Computed values

PET-MAD-S 1.6 (machine-learned potential) run on Y₃ScAg₂ (P4/mmm, tetragonal), (101) surface, 13.6-Å-thick slab finished: surface energy = 1.23 J/m2
hybrid DFT (HSE06) run on Hf₂Rh₂In (P4/mbm, tetragonal), (100) surface, 7.5-Å-thick slab (remark: doubtful: it includes the strain energy of another functional's geometry) finished: surface energy = 1.86 J/m2
vdW-DF3-opt2 run on In2Ga3P5 (I-4m2), (100) surface, 5.9 Å film (remark: doubtful: it includes the strain energy of another functional's geometry) finished: surface energy = 0.89 J/m2
HISS run on Ca₄Mg (P4̄2₁c, tetragonal), (001) surface, 11.5-Å-thick slab (remark: doubtful: it includes the strain energy of another functional's geometry) finished: surface energy = 0.57 J/m2
hybrid DFT (HSE06) run on NiAgIn₂ (Imm2, orthorhombic), (010) surface, 10.8-Å-thick slab (remark: doubtful: it includes the strain energy of another functional's geometry) finished: surface energy = 0.94 J/m2
SevenNet-0 (machine-learned potential) run on TlMnVCl₆ (P312, trigonal), (112̄0) surface, 12.6-Å-thick slab finished: surface energy = 0.12 J/m2
DFT-PBEsol run on WSi₂C₃ (Imm2, orthorhombic), (010) surface, 4.8-Å-thick slab finished: surface energy = 1.60 J/m2
PBEsol+D3 run on MgCdZnSe₃ (Imm2, orthorhombic), (010) surface, 6.2-Å-thick slab (remark: doubtful: it includes the strain energy of another functional's geometry) finished: surface energy = 0.66 J/m2